| Formula | Space group | System | Method | Λ_median of heat-carrying phonons [nm] | Median speed of heat-carrying phonons [km/s] | Median relaxation time of heat-carrying phonons [ps] |
|---|---|---|---|---|---|---|
| AgYO2 | P63/mmc | T/K = 300 | r²SCAN | 94 | 3.1 | 26 |